Computed values

| Formula | Space group | Functional | Result |
|---|---|---|---|
| La2Ir2Ga3 | C2/m | DFT (r2SCAN) | density of states at the Fermi energy including spin-orbit interaction 0.54 per eV per atom |
| lanthanum magnesium cadmium germanide (LaMgCdGe2) | I-4m2, No. 119 | DFT (r2SCAN) | C_abs/V of a small sphere in water (400–700 nm) 14 μm²/μm³; C_abs/V of a small sphere in water (700–1350 nm) 5.1 μm²/μm³ |
| Li3MnO2F2 | Cmmm, No. 65 | DFT (r2SCAN) | magnetic transition temperature (MFA) 258 K; Weiss temperature -270 K; width of the magnon spectrum 33 meV; spin-wave velocity along the fastest direction 14 km s⁻¹ |
| strontium palladium germanide (Sr3PdGe3) | C2/m, No. 12 | DFT (r2SCAN) | Fermi-level DOS projected onto Sr 4d orbitals (per eV per Sr atom) 0.27; Fermi-level DOS projected onto Pd 4d orbitals (per eV per Pd atom) 0.28; Fermi-level DOS projected onto Ge 4s orbitals (per eV per Ge atom) 0.017; Fermi-level DOS projected onto Ge 4p orbitals (per eV per Ge atom) 0.43 |
| β-BaZn2As2 | I4/mmm | DFT (r2SCAN) | N(EF) 0.007 per eV per atom |
| intermetallic Hf3Co6Al2 | Im-3m, No. 229 | DFT (r2SCAN) | hafnium site moment -0.20 μB; cobalt site moment 1.09 μB; aluminum site moment -0.06 μB |
| strontium aluminum germanide (SrAlGe) | P-6m2, No. 187 | DFT (r2SCAN) | compression modulus 52 GPa |
| La(CN2)Br | P21/m, No. 11 | DFT (r2SCAN) | energy separation between the two highest valence bands 0.00 eV |
| mercury iridium bromide (Hg2IrBr8) | C2/m, No. 12 | r2SCAN+rVV10 | Hg 5d orbital occupancy per atom 10; centroid of the occupied Hg 5d PDOS (E_VBM = 0) -5.78 eV; Ir 5d orbital occupancy per atom 7.4; centroid of the occupied Ir 5d PDOS (E_VBM = 0) -2.87 eV; Br 4p orbital occupancy per atom 5.3; centroid of the occupied Br 4p PDOS (E_VBM = 0) -2.13 eV |
| NbCl4F | P-1, No. 2 | r2SCAN+rVV10 | E above hull 0.0 meV/atom; atomisation energy per atom 4.09 eV per atom; crystallographic density Dx 2.75 g/cm3 |
| Ba6P2NF3 | C2/m | r2SCAN+rVV10 | atomic volume 27.7 Å³/atom |
| olivine MnPO4 | - | r2SCAN+U | total magnetic moment per atom 0.67 μB per atom |